Calculated properties

clean InP(001)-2×4 with mixed dimers, neutral As atom on P's site, 2.77 nm² cell by ωB97M-V//r2SCAN+rVV10 (remark: r2SCAN+rVV10 missed its lab check) -> segregation energy from the seventh atomic layer to the top atomic layer (negative if favourable) -0.25 eV, segregation energy from the seventh atomic layer to the third atomic layer (negative if favourable) -0.11 eV, segregation energy from the seventh atomic layer to the fifth atomic layer (negative if favourable) -0.04 eV
clean (2×4)-reconstructed (001) surface of InP with mixed dimers, neutral Bi atom on P's site, lateral cell area of 2.77 nm² by rev-vdW-DF2//r2SCAN+rVV10 (remark: r2SCAN+rVV10 missed its lab check) -> segregation energy from the seventh atomic layer to the top atomic layer (negative if favourable) -1.24 eV, segregation energy from the seventh atomic layer to the third atomic layer (negative if favourable) -0.59 eV, segregation energy from the seventh atomic layer to the fifth atomic layer (negative if favourable) -0.15 eV